Calculated properties

DFT-r2SCAN predicts that a Ga atom (bonded to 5 O; 3.17 Å from the defect) at an O vacancy holding one H (charge +1; as H on metal; the missing O was bonded to 3 In and 1 Zn; nearest metals In at 2.1 Å, In at 2.1 Å, In at 2.5 Å, Zn at 2.7 Å and Ga at 3.1 Å) in amorphous InGaZnO$_{4}$ quenched at 3 K/ps (remark: such values missed their lab check; a learned potential made the glass) has a nuclear quadrupole coupling constant C_Q of ⁷¹Ga of -16.1 MHz and an electric field gradient asymmetry parameter of 0.72.